DFT results

Task: estimate the r2SCAN result for ZrOSe [P213].
Answer: E_f -2.63 eV atom⁻¹

Task: estimate the r2SCAN result for Zn2Y2GeSi [No. 59].
Answer: E_f -0.73 eV atom⁻¹

Q: What does r2SCAN give for ZnCu14Ge [No. 38]?
A: The E_f is 0.01 eV atom⁻¹.

Task: estimate the r2SCAN result for PrNi2Bi2 [P4/nmm].
Answer: E_f -0.37 eV atom⁻¹